Computed values

Compound & Space group & Functional & Remark & Result \\
\hline
monoclinic CaGe$_{2}$NbO$_{7}$ & C2 & DFT (r2SCAN) & - & T$_{C}$ 16 K; T$_{ord}$ (mean field) 21 K; Curie–Weiss temperature 21 K; energy span of the magnon dispersion 17 meV; magnon stiffness 54 meV Å²; exchange stiffness 0.15 pJ/m \\
monoclinic VFeNaS$_{3}$ & P2$_{1}$/m & DFT (r2SCAN) & - & density-of-states mass of conduction electrons 7.5 m0; effective density of states in the conduction band at room temperature 5.1e+20 cm^-3; energy distance to the next-lowest conduction band with the same spin orientation 0.01 eV; hole effective mass 2.3 m0; hole density-of-states effective mass 3.7 m0; effective density of states in the valence band at room temperature 1.8e+20 cm^-3 \\
tetragonal Ir$_{2}$CaSi & I4$_{1}$/amd & DFT (r2SCAN) & - & average net Bader charge per Ca atom 1.43 e; average net Bader charge per Ir atom -1.40 e; average net Bader charge per Si atom 1.37 e \\
triclinic GaAgI$_{3}$Br & P1 & r2SCAN+rVV10 & - & E$_{f}$ -0.5 eV atom⁻¹ \\
Y4RuIr3 & I4/mmm & DFT (r2SCAN) & - & N(E$_{F}$) 0.38 per eV per atom \\
monoclinic NiYLa & P2$_{1}$/m & DFT (r2SCAN) & - & E$_{f}$ -0.2 eV atom⁻¹ \\
orthorhombic Mn$_{2}$C & Pnnm & DFT (r2SCAN) & - & V$_{zz}$(Mn) -4.02 ×10²¹ V/m²; (V$_{xx}$ − V$_{yy}$)/V$_{zz}$ at the Mn site 0.65; absolute value of the nuclear quadrupole coupling constant of manganese 32.1 MHz; maximum manganese nuclear quadrupole resonance (NQR) frequency 8.99 MHz; V$_{zz}$(C) 0.49 ×10²¹ V/m²; (V$_{xx}$ − V$_{yy}$)/V$_{zz}$ at the C site 0.27 \\
CuNpF6 & P-1 & r2SCAN+U & - & unsigned on-site spin magnetic moment (Cu, w/ SOC) 0.78 μB; unsigned on-site spin magnetic moment (Np, w/ SOC) 2.40 μB; net spin moment with SOC 1.88 μB per formula unit \\
monoclinic Ba$_{2}$TeS$_{4}$ & P2$_{1}$/m & r2SCAN + SOC & - & valence-band spin splitting Δ$_{v}$ 0.00 meV; spin-splitting parameter α of the valence band 0.00 eV Å; spin-splitting energy ΔE (CB) 0.00 meV; conduction-band spin-splitting constant α 0.00 eV Å \\
SrZnIrO5 & C2/c & DFT (r2SCAN) & elastically unstable & elastic stiffness constant C$_{46}$ 54.6 GPa \\
RaNaBO3 & C2/m & DFT (r2SCAN) & - & V$_{zz}$(Ra) 40.8 ×10²¹ V/m²; (V$_{xx}$ − V$_{yy}$)/V$_{zz}$ at the Ra site 0.08; V$_{zz}$(B) 2.64 ×10²¹ V/m²; (V$_{xx}$ − V$_{yy}$)/V$_{zz}$ at the B site 0.00; absolute value of the nuclear quadrupole coupling constant of boron 2.59 MHz; maximum boron nuclear quadrupole resonance (NQR) frequency 1.29 MHz \\
monoclinic C$_{7}$H$_{6}$Cl$_{2}$N$_{4}$ & P2$_{1}$/c & r2SCAN+rVV10 & - & energy above the convex hull 360 meV per atom; atomization energy per atom 4.72 eV atom⁻¹; crystal density 1.66 g/cc \\
tetragonal PbPtPd$_{2}$ & P4/mmm & hybrid DFT (HSE06) & - & theoretical band-gap energy 0.0 eV \\
tetragonal CuNiTi$_{2}$ & P4/mmm & DFT (r2SCAN) & - & N(E$_{F}$) 1.01 per eV per atom \\
C8H14Cl2Cu2N4S2 & P21/c & r2SCAN+rVV10 & - & m* of holes at 4° from the normal to (001) 5.8 m0 \\
hexagonal CuNiY & P-6m2 & DFT (r2SCAN) & - & absorptive part of the interband relative permittivity at 3 eV 12; absorptive part of the interband relative permittivity at 5 eV 4.8 \\
tetragonal Pt$_{7}$YSb$_{2}$P$_{2}$ & I4/mmm & DFT (r2SCAN) & - & ρλ along the worst axis 29.7 ×10⁻¹⁶ Ω m² \\
SrNi5P3 & Cmcm & DFT (r2SCAN) & - & L* 79; CIELAB red-green coordinate a* -3; yellowness (b*) 9; CIELAB chroma C* 10 \\
Hf2Fe2Ge2C & C2/m & DFT (r2SCAN) & - & N_5d(E$_{F}$) of Hf in states/(eV·Hf atom) 0.36; N_3d(E$_{F}$) of Fe in states/(eV·Fe atom) 0.40; N_4s(E$_{F}$) of Ge in states/(eV·Ge atom) 0.008; N_4p(E$_{F}$) of Ge in states/(eV·Ge atom) 0.090; N_2p(E$_{F}$) of C in states/(eV·C atom) 0.072 \\
V3As2O9 & P4bm & r2SCAN+U+rVV10 & - & minimum vanadium–oxygen bond distance d$_{min}$ 1.61 Å; minimum arsenic–oxygen bond distance d$_{min}$ 1.79 Å \\
α-V2O5 & Pmmn & r2SCAN+rVV10 & - & conduction-band effective mass 2.90 m0 \\
TaTeS & P21/m & r2SCAN+rVV10 & - & V$_{zz}$(S) 1.39 ×10²¹ V/m²; (V$_{xx}$ − V$_{yy}$)/V$_{zz}$ at the S site 0.12; absolute value of the nuclear quadrupole coupling constant of sulfur 2.33 MHz; maximum sulfur nuclear quadrupole resonance (NQR) frequency 1.17 MHz \\
Na2MnHf2Se6 & C2/m & r2SCAN+rVV10 & - & theoretical band-gap energy 1.2 eV \\
cubic HfPdSr$_{2}$O$_{6}$ & Fm-3m & DFT (r2SCAN) & - & E$_{f}$ -2.6 eV atom⁻¹ \\
tetragonal Pd$_{5}$YS & P4/mmm & DFT (r2SCAN) & - & real part of the dielectric function at 633 nm 1.3; absorptive part ε$_{2}$ of the complex permittivity for 633 nm light 20 \\
monoclinic In$_{2}$CdI$_{2}$Br$_{2}$ & C2/m & r2SCAN+rVV10 shifted to the HSE06 gap & - & refractive index n (λ → ∞) 2.40; optical permittivity ε$_{opt}$ 5.78; real refractive index (589 nm) 2.64; optical anisotropy Δn in the long-wavelength limit 0.098; Δn(589 nm) 0.164; direct absorption edge (α = 1 μm⁻¹) 2.51 eV \\
hexagonal PbNiLu & P-62m & DFT (r2SCAN) & - & L* 75; CIELAB red-green coordinate a* 7; yellowness (b*) -1; CIELAB chroma C* 7 \\
trigonal Pb$_{2}$Hg$_{2}$SrBa & P3m1 & DFT (r2SCAN) & - & E$_{f}$ -0.6 eV atom⁻¹ \\
rhombohedral NiBr$_{2}$ & R-3m & r2SCAN+U+rVV10 & - & magnetization M 0.0 μB per atom \\
trigonal MnHfSb$_{2}$ & P-3m1 & DFT (r2SCAN) & - & Sb 5p electron count per atom (filled states) 3.8; occupied Sb 5p band center relative to the Fermi level -3.12 eV \\
orthorhombic AlBiS$_{3}$ & Ama2 & r2SCAN+rVV10 & - & average net Bader charge per Bi atom 1.39 e; average net Bader charge per Al atom 2.33 e; average net Bader charge per S atom -1.24 e \\
Ba8SrB6N12 & Pm-3m & DFT (r2SCAN) & - & mean Ba Bader volume 25.7 Å^3; mean Sr Bader volume 16.4 Å^3; mean B Bader volume 4.0 Å^3; mean N Bader volume 21.7 Å^3 \\